Simulation summary

crystal; space group; case; method; remark; result
VZrHfS6; P3m1; -; PBE+D3(BJ); -; volume 19.9 Å³/atom
NbZr2N3; C2/c; -; PW91; doubtful: it includes the strain energy of another functional's geometry; energy relative to the Immm order -2.061 meV/atom
NiMo; Pm-3m; -; MACE-MPA-0 (machine-learned potential); without LO-TO splitting; top optical phonon 123 cm-1
WTaB2; R-3m; -; vdW-DF-cx; -; "density of states within about 0.2 eV of the Fermi level 0.345 states/eV per atom; mean Fermi velocity 5.161 10⁵ m/s"
dibismuth triselenide; -; two-dimensional crystal; MS2; -; ionization energy 6.14 eV
GaInCdO4; Imma; (100) biaxial strain, ε = -1.5%; SevenNet-0 (machine-learned potential); -; "energy relative to the unstrained cell 4.285 meV/atom; mean in-plane stress, positive in tension -3.473 GPa"
PbTaS2; P63/mmc; -; PBEsol; -; volume 21.2 Å³/atom
AlWZrC; P-6m2; at p = 8 GPa; r2SCAN; -; calculated band gap 0.00 eV
AlB3N2Sb2; P3m1; -; SevenNet-0 (machine-learned potential); -; lowest optical phonon at the zone centre (negative if imaginary) -433.6 cm⁻¹
AlCu2Ag; P-6m2; -; LDA; -; energy of formation -0.04 eV/atom
ordered AlP0.5As0.5; R3m; (0001) biaxial strain, ε = +4.5%; LDA; -; "energy relative to the unstrained cell 44.44 meV/atom; mean in-plane stress, positive in tension 6.997 GPa"
ScInO3; R3; -; PBE; doubtful; hole mass (harmonic mean over directions) 1.357 m_e